Computed values

Compound & Symmetry & Case & measured & Theory & Result \\
\hline
KBi3O4F2 & Cm & - & - & HSE06 & calculated band gap 3.53 eV \\
orthorhombic CeOsSi$_{2}$ & #63 & - & - & PBE & volume 18.6 Å³ per atom \\
AgIr(PO4)2 & C2/m & - & - & r2SCAN & volume 12.5 Å³ per atom \\
Ac2CoCrO6 & R-3 & - & - & r2SCAN+U & density 9.15 g/cm³; energy above competing phases 10 meV/atom \\
CsAg2F6 & Aea2 & - & - & r2SCAN & formation energy -1.65 eV per atom \\
Li11Bi2I5 & R3m & - & - & r2SCAN+rVV10 & formation energy -0.99 eV per atom \\
orthorhombic Ag$_{3}$Co$_{2}$F$_{7}$ & #44 & - & - & r2SCAN+U & calculated band gap 1.48 eV \\
tetragonal LiCuO$_{2}$ & #88 & - & - & HSEsol & calculated band gap 2.14 eV \\
Cs2Li2MgCrTe4 & C2/m & - & - & r2SCAN & formation energy -1.10 eV per atom \\
orthorhombic Cu$_{5}$Zn$_{2}$O$_{8}$ & #71 & - & - & r2SCAN & largest atomic moment 0.40 μB; magnetisation 0.06 T; size of the spin polarisation at Fermi level 23 %; lead of parallel spins over the best other order 0.0 meV per magnetic atom \\
Na2Sr(OH)2S·6H2O & P4mm & gap: HSE06, wavelength: 589, thickness: 500 & - & r2SCAN+rVV10 with independent particles and HSE06's gap & spread of the onset of absorption between polarisations 0.69 eV; absorption coefficient at 589 nm 0.00 per μm; electronic permittivity by independent particles 2.68; Abbe number 35.5 \\
hexagonal tungsten trioxide & #191 & - & WO3 (P21/c): cohesive energy = 2439.8 kJ/mol (enthalpy of atomisation at 298.15 K); WO3 (monoclinic, P21/c): density = 7.2 g/cm³ & r2SCAN & density 6.45 g/cm³; energy above competing phases 48 meV/atom; cohesive energy 6.39 eV/atom \\
Gd2PtTl & P4/mmm & - & - & r2SCAN & largest atomic moment 7.25 μB; magnetisation 1.27 T; size of the spin polarisation at Fermi level 12 % \\
tetragonal CsLa$_{2}$I$_{5}$ & #127 & - & - & HSE06 & calculated least direct gap 0.84 eV \\
hexagonal NaTaSe$_{2}$ & #194 & - & - & r2SCAN & energy above competing phases -5 meV/atom \\
orthorhombic Ta$_{3}$Ni$_{4}$Be$_{2}$Si$_{2}$ & #71 & - & - & PBE & density 10.29 g/cm³; energy above competing phases 110 meV/atom; cohesive energy 5.91 eV/atom; states at Fermi level 0.45 per eV per atom \\